Calculations on CaAg2S2 [I41/amd] with DFT-r2SCAN yield a me* of 0.24 m_e.
Calculations on Rb2MgH4 [I4/mmm] (lattice fixed to that of Cs2MgH4) with AM05 yield a G_VRH of 10.67 GPa, a Hill-averaged Young's modulus of 22.46 GPa, a C11 of 32.19 GPa, a C12 of 5.25 GPa and a C13 of 3.13 GPa.